DFT results

With r2SCAN+rVV10, we obtain for the reaction Si-H* + CoCp2 → Si-Co(C5H5)* + CpH (ligand exchange on a hydrogen-ended surface) on Si(100)-(2×1), with one H on each dimer atom (1.18 nm² cell) (remark: its electronic state is in doubt) a length of the new Co-Si bond in the product of 2.29 Å.